Q: What does DFT (r2SCAN) give for a (110) slab of Ba-Mg compound BaMg in P4/mmm (film thickness 12.2 Å)?
A: The surface energy σ is 0.43 J/m^2.

Task: estimate the SOGGA result for a (001) slab of Co-Pd compound CoPd2 in I4/mmm (film thickness 16.6 Å) (remark: doubtful: it includes the strain energy of another functional's geometry).
Answer: surface energy σ 1.91 J/m^2

Q: What does DFT (r2SCAN) give for a (11-20) slab of rubidium chromium selenide (RbCrSe2) in R-3m (film thickness 3.8 Å)?
A: The surface energy σ is 0.31 J/m^2.

Q: What does DFT (r2SCAN) give for the (11-20) BaSbAs surface in P3m1 (film thickness 14.4 Å)?
A: The surface energy σ is 0.20 J/m^2.

Q: What does r2SCAN+rVV10 give for the (010) surface of Ag2CdSiS3Se in Cm (7.8 Å film)?
A: The surface energy σ is 0.55 J/m^2.

Q: What does DFT (PBEsol) give for a (100) slab of potassium gadolinium palladium oxide (KGdPdO3) in C2/m (film thickness 18.8 Å)?
A: The surface energy σ is 0.69 J/m^2.

Q: What does mBEEF give for a (100) slab of Nb-W-Mo compound NbWMo4 in Cmm2 (film thickness 6.3 Å) (remark: doubtful: it includes the strain energy of another functional's geometry)?
A: The surface energy σ is 3.35 J/m^2.

Task: estimate the DFT (PBEsol) result for a (0001) slab of Sc-Ir compound Sc4Ir3 in R-3m (film thickness 21.9 Å).
Answer: surface energy σ 1.14 J/m^2